First-principles data

| Crystal | Space group | Theory | Result |
|---|---|---|---|
| Ta-Mn-Ga compound Ta6MnGa2 | P-62m, no. 189 | DFT-r2SCAN | unscreened Drude ħω_p 3.88 eV; lowest of the three principal unscreened plasma energies 2.27 eV; ħω of the lowest plasmon 20.68 eV; solar absorptance of an opaque sample 43 %; luminous transmittance of a 10 nm thick film 18 %; width of the hyperbolic frequency range 0.00 eV |
| CaCu2ZnGa | Imm2 | DFT-r2SCAN | unscreened Drude ħω_p 6.10 eV; lowest of the three principal unscreened plasma energies 5.59 eV; ħω of the lowest plasmon 11.97 eV; plasmonic quality factor −ε1/ε2 at 633 nm 1.1; solar absorptance of an opaque sample 26 %; luminous transmittance of a 10 nm thick film 31 % |